Simulation summary

Within LDA, Ge₈IrNi₂PtZr₄ (Cm, No. 8) (remark: doubtful: it includes the strain energy of another functional's geometry) is found to have an enthalpy of mixing ΔH_mix from the Pm end members Zr₂PtNiGe₄ and Zr₂IrNiGe₄ of -3.089 meV/atom.